First-principles data

Compound, Symmetry, System, Functional, Remark, Result
trigonal BaAc2Al2TiO9, P3m1, -, HSE, -, computed energy gap 4.57 eV
orthorhombic BaAcSiO3N(101) slab, Pnma, -, "PET-MAD, on structures that it relaxed and DFT didn't", "on (101), next to Ac, Ba and N", "dissociative adsorption energy of H2 with fragments on neighboring sites, relaxed and evaluated with a machine-learned potential -1.26 eV"
La6GeTe7, R3, -, r2SCAN+rVV10, -, computed energy gap 0.69 eV
ScSbS3, Pnma, Sn on Sc's site, the study of a defect in HSE06 (with r2SCAN's lattice and size correction), -, tin donor binding energy below the conduction band edge with the HSE06 hybrid functional 0.55 eV; defect acceptor charge transition level (CTL) relative to EV from the HSE06 hybrid functional 1.58 eV; HSE06 energy separation between the deepest defect level and the nearest band edge 0.55 eV
Mn4MoN5, P63/mmc, -, r²SCAN, -, maximum local magnetic moment 3.51 μ_B; spontaneous magnetization 0.00 T; magnitude of the spin polarization at the Fermi level 0.00 %; energy advantage of parallel spin alignment over the best alternative arrangement -159 meV per magnetic atom
monoclinic ZnGa2SnN4, Pc, start: HSE06, G0W0 from HSE06, -, lowest direct QP gap from one-shot GW starting from HSE06 2.62 eV; Eg^dir − Eg (HSE06+G0W0) 0.00 eV
rhombohedral Sc2CSe(10-14) slab, R-3m, -, RPBE, -, DFT-RPBE adsorption energy E_ads of N -0.62 eV
distorted antiperovskite Ca3AsN, -, -, HSE, -, computed energy gap 1.71 eV
rhombohedral Ni6V2Mo2O17, R32, -, r2SCAN+U+rVV10, -, magnetization M 0.00 μB per atom
Pt2Zn, P2/m, (10-1) surface, r²SCAN, -, E_surf 1.57 J/m^2
orthorhombic Fe3B, Pnma, (121) surface, r²SCAN, -, E_surf 2.73 J/m^2
tetragonal Ba12TiO8(O2)6, P4/nmm, -, r²SCAN, -, formation energy -2.49 eV/atom
AgAuSe, C2/m, (11-1) surface, r²SCAN, perhaps lowered by a distortion, E_surf 0.38 J/m^2
rhombohedral TlAgF2, R-3m, -, r²SCAN, -, magnetization M 0.00 μB per atom
tetragonal RhPdCu2ZnAl3, P4/nmm, -, r²SCAN, -, magnetization M 0.00 μB per atom
monoclinic LiAu2TaO4, C2/c, -, "the study of doping limits (r2SCAN, against HSE06's band edges)", -, VBM-referenced Fermi energy at the hole-doping limit -1.20 eV; CBM energy minus n-type Fermi-level pinning energy 1.72 eV
Sn2Se3, C2/m, -, r2SCAN+rVV10, -, shear elastic modulus 20 GPa; Young modulus 53 GPa
monoclinic Lu2ScAlO6, P2_1/c, -, HSE, -, formation energy -3.53 eV/atom
tetragonal Ni3Be2, P4/mmm, -, GGA-PBEsol, -, compression modulus 206 GPa
6H-barium ruthenate, P6_3/mmc, -, r²SCAN, -, compression modulus 146 GPa
tetragonal Mg2CdF6, P4_2/mnm, -, GGA-PBEsol, -, formation energy -3.06 eV/atom
tetragonal VPt8, I4/mmm, -, GGA-PBEsol, -, computed energy gap 0.00 eV
cubic Mg3ZnN(100) slab, Pm-3m, -, r²SCAN, -, E_ads(Cl) from r2SCAN -2.40 eV
orthorhombic La4NiO8, Cmmm, -, r2SCAN+U, -, mass density 6.87 g/cm3; formation energy with respect to competing phases 81 meV atom⁻¹